Computed values

C4MoSi2W [#156] by r2SCAN meta-GGA -> cell volume per atom 11.5 Å³ per atom
β-tin, +1% (110) biaxial strain by r2SCAN meta-GGA -> cell length a 5.877 Å, unit-cell edge length c 3.238 Å, calculated density 7.052 g/cm^3, average nearest-neighbor distance 3.048 Å, d_min(Sn–first shell) 3.048 Å, distance from tin to the furthest atom in its first coordination sphere 3.238 Å; vs measured: unstrained Sn (body-centred tetragonal, I41/amd): density = 7.28 g/cm³; unstrained Sn (tetragonal, I41/amd): a = 5.832, c = 3.182 Å (powder, 298 K, X-ray diffraction)
Ba2O6SnZr [#225], at 1.5 gigapascals by r2SCAN meta-GGA -> cell volume per atom 14.3 Å³ per atom
HfNb3 [#123] by HSE06 hybrid DFT -> cell volume per atom 18.8 Å³ per atom